Simulation summary

formula; symmetry; method; Reuss bulk modulus at 300 K by a learned potential [GPa]; experimental value
BaCo6Ni6B6; R-3m; a learned potential, Reuss's bound at 300 K, on a structure that the potential relaxed and DFT didn't; 180.9; -
NaNbTe2; P63/mmc; PET-MAD, Reuss's bound at 300 K (on a structure that the potential relaxed and DFT didn't); 45; -
antiperovskite Sr3SnO; Pm-3m; PET-OMAD, Reuss's bound at 300 K, on a structure that the potential relaxed and DFT didn't; 42.6; -
Pd2Cu3Zn4In; R-3m; a learned potential, Reuss's bound at 300 K, on a structure that the potential relaxed and DFT didn't; 120.6; -
Na4MgBi2; R3m; PET-OMAD, Reuss's bound at 300 K (on a structure that the potential relaxed and DFT didn't); 19; -
Hf3AlN; Cmcm; PET-OMAD, Reuss's bound at 300 K, on a structure that the potential relaxed and DFT didn't; 133; Hf3AlN (phase not stated): bulk modulus 149 GPa (ceramic)
Li3Cu2SbO6; C2/c; a learned potential, Reuss's bound at 300 K, on a structure that the potential relaxed and DFT didn't; 87.1; -
LuBe2B6; Immm; a learned potential, Reuss's bound at 300 K, on a structure that the potential relaxed and DFT didn't; 168.7; -